When Si on Hf's site next to a vacancy of O in monoclinic HfO2 [P21/c] (charge +2, at a 3-fold site of O and a 4-fold site of O, C1 symmetry, local vibrational mode: the highest of 2) is calculated with r²SCAN (remark: its lab check passed, but had no case like this; may lie within the host's longitudinal optical band), the harmonic frequency ω is 851 cm⁻¹ and the harmonic LVM frequency ω with ³⁰Si instead of ²⁸Si as the defect Si atom is 847 cm⁻¹.
We ran HSE06 on r2SCAN geometries on an O atom (bonded to 2 In and 1 Ga; 2.72 Å from the defect) at interstitial H (charge -1; as H on metal; nearest metals In at 1.8 Å, Ga at 2.3 Å, Ga at 2.9 Å, In at 3.0 Å and Ga at 3.2 Å) in non-crystalline In-Ga oxide of metal composition In:Ga = 1:1 (remark: such values missed their lab check; a learned potential made the glass; usually not the lowest form at this charge) and found that its ¹⁷O quadrupole coupling constant (C_Q) is 5.25 MHz.
When an In atom (neighbours O at 2.06, 2.10, 2.28 and 2.33 Å; H at 1.72 Å; nearest metal Zn at 3.06 Å; 1.72 Å from the defect) at an O vacancy holding two H (charge +2; as one H on metal and a hydroxyl; the missing O was bonded to 2 In and 2 Zn; nearest metals In at 2.0 Å, Zn at 2.5 Å, In at 2.8 Å, Zn at 3.1 Å and Zn at 3.5 Å) in amorphous indium gallium zinc oxide with an atomic ratio of In:Ga:Zn = 1:1:2 is calculated with r2SCAN ΔSCF (remark: not checked against measurements; a learned potential made the glass; without the cell's charged background, about 0.2 eV higher per unit of positive charge), the In 3d BE shift vs. mean In BE of the defect-free film is 0.24 eV.
We ran PBEsol ΔSCF on r2SCAN+rVV10 geometries on a surface W atom (bonded to H and 10 W, and to N of the adsorbate; 0.1 Å above the adsorbate-free surface's top heavy atom) beside the adsorbed product of the step aniline → NHPh* + H* (aniline dissociates at a bond to H) on clean (110) surface of tungsten (at a coverage of 0.88/nm²) (remark: its lab check passed, but had no case like this; the product may have lower forms) and found that its W 4f7/2 XPS peak position on a Fermi-referenced binding-energy scale calibrated with one measured line is 31.41 eV and its E_B(W 4f7/2) − E_B(substrate W 4f7/2) is 0.02 eV.